compound	symmetry	system	functional	magnetic moment on the Mn atom [Bohr magnetons]
rhodium metal	Fm-3m	solute element Mn at the (111)-oriented free surface, unreconstructed stepped (332) surface, 12.3 Å wide terraces, close-packed B steps with triangular microfacets, one first-layer Rh at the step bottom replaced by Mn every 8.0 Å along the step	GGA-PBEsol	3.0